Simulation summary

crystal & space group & system & theory & remark & result \\
\hline
Pd$_3$Y$_4$Ge & Pmm2 & neutral missing Ge atom, 32-site supercell & MVS & - & electronic DOS in a window of about ±0.4 eV centered on the Fermi energy 0.654 states/eV per atom \\
B2 AlPd & Pm$\bar{3}$m & Na on the Pd site, 1 in every 16 substituted & r2SCAN+SOC & - & electronic DOS in a window of about ±0.4 eV centered on the Fermi energy 0.313 states/eV per atom \\
Pd12AgSn3 & P4/mmm & neutral Ag-on-Sn antisite (site 1 of 2), 32-atom cell & HSE06 & - & electronic DOS in a window of about ±0.4 eV centered on the Fermi energy 0.517 states/eV per atom \\
Ge5Si2C & Cm & - & SOGGA11 & - & electronic DOS in a window of about ±0.4 eV centered on the Fermi energy 0.100 states/eV per atom \\
AlGaSb$_2$ & C222 & Si on the Sb site, 1 in every 16 substituted & r2SCAN & - & electronic DOS in a window of about ±0.4 eV centered on the Fermi energy 0.328 states/eV per atom \\
V$_2$Sc$_2$GeSi & P4mm & - & r2SCAN & - & electronic DOS in a window of about ±0.4 eV centered on the Fermi energy 0.618 states/eV per atom; near-E$_F$ spin polarization 12.57 %; highest spin magnetic moment among all atomic sites 0.267 Bohr magnetons \\
Ag9PdCu6 & Pm & close pair & r2SCAN+SOC & - & electronic DOS in a window of about ±0.4 eV centered on the Fermi energy 0.271 states/eV per atom \\
Ga$_2$MgCa & P4/mmm & Al on the Ga site, 1 in every 16 substituted & HSE06 & - & electronic DOS in a window of about ±0.4 eV centered on the Fermi energy 0.281 states/eV per atom \\
L12 Ir$_3$Ti & Pm$\bar{3}$m & W on the Ti site, 1 in every 8 substituted & rVV10 & - & electronic DOS in a window of about ±0.4 eV centered on the Fermi energy 0.653 states/eV per atom \\
NiZnYGe$_2$ & I$\bar{4}$m2 & Hf on the Y site, 1 in every 5 substituted & HSE06 & - & electronic DOS in a window of about ±0.4 eV centered on the Fermi energy 0.177 states/eV per atom \\
Ti8NiIrCo2 & I4/mmm & - & SOGGA & - & electronic DOS in a window of about ±0.4 eV centered on the Fermi energy 0.888 states/eV per atom; near-E$_F$ spin polarization 0.01 %; highest spin magnetic moment among all atomic sites 0.350 Bohr magnetons \\
AgIn4 & I4/mmm & - & HSE06 & doubtful & electronic DOS in a window of about ±0.4 eV centered on the Fermi energy 0.325 states/eV per atom \\
K2TcF6 & P-3 & Ba substituting for K, 1 in 6 & vdW-DF-cx & doubtful: the average over energy may be far from the value at the Fermi level itself, and can even change the other way & electronic DOS in a window of about ±0.4 eV centered on the Fermi energy 0.921 states/eV per atom \\
Nb$_2$Zr$_2$CN & P4mm & Hf on the Zr site (next to 1 N), with 5.56% hafnium & HSE06 & - & electronic DOS in a window of about ±0.4 eV centered on the Fermi energy 0.422 states/eV per atom \\
TaZn3 & P63/mmc & Nb substituting for Ta (site 2 of 2), 1 in 12 & r2SCAN & - & electronic DOS in a window of about ±0.4 eV centered on the Fermi energy 0.313 states/eV per atom \\
CuCsAs & C2/m & neutral Cu on the As site, 36-site supercell & HSE06 & - & electronic DOS in a window of about ±0.4 eV centered on the Fermi energy 0.326 states/eV per atom \\